Crystal & Space group & Method & E_form [eV per atom] & experiment \\
\hline
Cu7HgIn8Te16 & I-4 & HSEsol & -0.36 & - \\
K2BaNb2O7 & I4/mmm, #139 & r²SCAN+rVV10 & -2.94 & - \\
HfTa2C3 & P-3m1, #164 & DFT-PBEsol & -0.81 & - \\
platinum(II) sulfide & P42/m, #84 & DFT-HSE06 & -0.57 & PtS (cooperite, P42/mmc): formation enthalpy = -81.6 kJ/mol \\